HSEsol run on Ca2Y2AgAuTe6 (Amm2), (001) biaxial strain, ε_∥ = +2%, ε_⊥ = 0 finished: theoretical electronic band gap = 1.37 eV
GGA-PBEsol run on Cd2Zn3SSe4 (R3m) finished: volume = 23.9 A^3/atom
r²SCAN run on Tl2In2Br5Cl (P1) (remark: doubtful) finished: electron effective mass = 0.45 m0
GGA-PBEsol run on Mg3TaIr4 intermetallic (P4/mmm) finished: density of states N(E) averaged over approximately E_F ± 0.2 eV = 0.205 states/eV per atom, Hill-averaged shear modulus G_H = 101.4 GPa, aggregate Young's modulus Y (VRH) = 258.4 GPa, elastic constant C11 = 350.4 GPa, elastic constant C12 = 94.81 GPa, elastic constant C13 = 140.0 GPa
r²SCAN run on Zr3Pb intermetallic (P63/mmc) finished: lowest q = 0 optical phonon frequency ν_opt (minus sign if imaginary) = 40.14 cm-1
r²SCAN run on Zr4TeS3 (Pmm2) finished: density of states N(E) averaged over approximately E_F ± 0.4 eV = 0.467 states/eV per atom, maximum zone-centre phonon frequency ω_max of the modelled cell = 350.6 cm-1
r2SCAN+D3(BJ)-ATM run on magnesium cadmium zinc selenide (Mg2CdZnSe4) (P-42m) finished: hole effective mass (harmonic mean over directions) = 0.418 m0
HSE run on ZnInSn intermetallic (P4/nmm) (remark: doubtful: it relaxed to a cell whose proportions differ from the given one's by over 8%) finished: density of states N(E) averaged over approximately E_F ± 0.2 eV = 0.358 states/eV per atom
GGA-PBEsol run on Sn4GePb3 (Pmm2) finished: formation energy from the elements = 0.17 eV/atom
vdW-DF-C09 run on TiCuZnAl (Pmmm) finished: theoretical electronic band gap = 0.00 eV
DFT-LDA run on NiCu2Sn2 intermetallic (P-6m2) finished: volume = 15.7 A^3/atom
r²SCAN run on chalcopyrite AgInS2 (I-42d) finished: a-axis length = 5.897 Å, unit-cell parameter c = 11.33 Å, mass density = 4.836 g cm⁻³, mean nearest-neighbour (NN) spacing = 2.501 Å; vs measured: a = 5.828, c = 11.19 Å (chalcopyrite, L.T., 298 K), density = 5 g/cm³ (chalcopyrite, X-ray)
GGA-PBEsol run on WNi3 intermetallic (Pm-3n) finished: density of states N(E) averaged over approximately E_F ± 0.2 eV = 0.251 states/eV per atom, Hill-averaged shear modulus G_H = 57.41 GPa, aggregate Young's modulus Y (VRH) = 160.9 GPa, elastic constant C11 = 503.6 GPa, elastic constant C12 = 154.4 GPa, elastic constant C44 = 20.99 GPa
HSEsol run on MnSnNi10 intermetallic (C2/m) finished: theoretical electronic band gap = 0.00 eV
r2SCAN+D3(BJ) run on InGa3Te2S2 (P3m1) finished: lowest q = 0 optical phonon frequency ν_opt (minus sign if imaginary) = 19.85 cm-1
mTASK run on AlB2P3 (P3m1), at 2.5 GPa finished: theoretical minimum vertical band gap = 1.594 eV
HSE run on TiSiC2 (R3m) (remark: without LO-TO splitting) finished: maximum zone-center phonon frequency (no LO-TO splitting) = 844 cm-1
GGA-PBEsol run on RbIF (I4/mmm) finished: theoretical electronic band gap = 1.40 eV
PET-MAD-S 1.6 (machine-learned potential) run on HgGa4As4Se (R3m) finished: lowest q = 0 optical phonon frequency ν_opt (minus sign if imaginary) = 24.56 cm-1, Tr(κ_L)/3 at 300 K = 5.466 W/m·K, lattice thermal conductivity perpendicular to the c axis at 300 K = 7.119 W/m·K, lattice thermal conductivity in the c direction at 300 K = 2.161 W/m·K, mean κ_lat of the monoisotopic crystal at T = 300 K = 5.550 W/m·K
r²SCAN run on MAX-phase Ta2GaC finished: volume = 14.2 A^3/atom
HSE12s run on Hf2N2O (I4/mmm) finished: theoretical electronic band gap = 3.11 eV
GGA-PBEsol run on zirconium titanium nitride (Zr7TiN4) (Imm2) finished: density of states N(E) averaged over approximately E_F ± 0.4 eV = 0.527 states/eV per atom, Hill-averaged shear modulus G_H = 87.50 GPa, aggregate Young's modulus Y (VRH) = 227.4 GPa, maximum zone-centre phonon frequency ω_max of the modelled cell = 564.7 cm-1, mixing enthalpy with respect to P42/mnm Zr2N and P42/mnm Ti2N = 25.19 meV per atom, Voigt-Reuss-Hill Poisson ratio ν_VRH = 0.300
PET-OMat-S (machine-learned potential) run on YAg2Al intermetallic (P63/mmc) finished: formation energy from the elements = -0.34 eV/atom
HSE run on Au2Ga2Se3Te (C2) finished: volume = 26.0 A^3/atom